compound  space group  method  O 2p electron count per atom (filled states)  E_F-referenced center of mass of the occupied O 2p partial DOS [eV]
Sr13Al6Ge8O  C2/m  r²SCAN  5.4  -3.75